compound	symmetry	method	result
ZnMn2Te4	Fd-3m	PBEsol	spin-resolved plasma frequency (majority channel) 2.6 eV; N(E_F) for majority spin 0.30 per eV per atom; λ (majority spin) 0.61; spin-resolved λ_tr for the majority channel 0.61; Drude plasma energy ħω_p in the minority-spin channel 1.2 eV; minority-spin density of states at the Fermi level 0.19 per eV per atom
BaGe3Pd	#107	r2SCAN	unscreened plasma frequency 5.0 eV; r.m.s. band velocity at the Fermi level 0.78 ×10⁶ m/s; density of states at the Fermi level for both spins 0.34 per eV per atom; total e–ph coupling constant 0.47; electron–phonon transport coupling constant λ_tr 0.46; median phonon energy weighted by α_tr²F(ω)/ω 14 meV
full-Heusler MnRu2Sn	-	PBEsol	Drude plasma frequency for carriers of each spin separately 2.4 eV; single-spin density of states at the Fermi energy 0.37 per eV per atom; spin-resolved e–ph coupling parameter, either spin 0.44; λ_tr (each spin) 0.43
β-Nb2C	P-31m	r2SCAN	unscreened plasma frequency 3.1 eV; r.m.s. band velocity at the Fermi level 0.39 ×10⁶ m/s; ω_log 24 meV; Allen–Dynes root-mean-square phonon frequency ω_2 33 meV; electron-phonon coupling constant λ times mean square phonon energy 360 meV²; phonon energy at which the cumulative electron-phonon coupling λ(ω) reaches half its total 22 meV
MoSi2-type Ni2Ta	-	r2SCAN	unscreened plasma frequency 4.3 eV; r.m.s. band velocity at the Fermi level 0.48 ×10⁶ m/s; ω_log 15 meV; Allen–Dynes root-mean-square phonon frequency ω_2 18 meV; electron-phonon coupling constant λ times mean square phonon energy 110 meV²; phonon energy at which the cumulative electron-phonon coupling λ(ω) reaches half its total 18 meV
BaGa6Zn	#123	r2SCAN	unscreened plasma frequency 5.3 eV; r.m.s. band velocity at the Fermi level 0.96 ×10⁶ m/s; density of states at the Fermi level for both spins 0.24 per eV per atom; total e–ph coupling constant 0.47; electron–phonon transport coupling constant λ_tr 0.48; median phonon energy weighted by α_tr²F(ω)/ω 11 meV
Sc2Se	#63	r2SCAN	a-axis plasma energy 2.4 eV; Drude plasma frequency along b 3.1 eV; c-axis plasma frequency 1.5 eV
CaLiSn	#187	PBEsol + SOC	unscreened plasma frequency 2.4 eV; r.m.s. band velocity at the Fermi level 0.39 ×10⁶ m/s; ω_log 13 meV; Allen–Dynes root-mean-square phonon frequency ω_2 19 meV; electron-phonon coupling constant λ times mean square phonon energy 99 meV²; phonon energy at which the cumulative electron-phonon coupling λ(ω) reaches half its total 12 meV